PBEsol gives MnPt2Al [P4/mmm] (remark: not the ground state) a lattice constant a of 2.846 Å, a lattice constant c of 7.044 Å, a density of 13.74 g/cm³, a mean distance to the nearest neighbour of 2.644 Å and a shortest distance between two atoms of 2.614 Å.
rev-vdW-DF2 predicts that the (101̄0) face of NaN₃ (sodium azide) [R3̄m, #166] (6.3 Å thick film) (remark: doubtful: it includes the strain energy of another functional's geometry) has a surface energy of 0.45 J/m2.